Simulation summary

When an O atom (bonded to 1 In and 2 Ga; 3.81 Å from the defect) at interstitial H (charge -1; as a hydroxyl; nearest metals Ga at 2.3 Å, Ga at 2.8 Å, In at 3.3 Å, In at 3.3 Å and In at 3.6 Å) in amorphous InGaZnO4 quenched at 270 K/ps is calculated with r2SCAN meta-GGA (remark: such values missed their lab check; a learned potential made the glass; metals trap two of the electrons, and in HSE06 such forms are almost never as stable as charge +1), the quadrupole coupling C_Q of ¹⁷O is 5.36 MHz and the field-gradient asymmetry η is 0.63.